First-principles data

compound & symmetry & functional & calculated band-gap energy [eV] \\
\hline
Fe2O11Si4 & P-1 & r²SCAN+U & 2.80 \\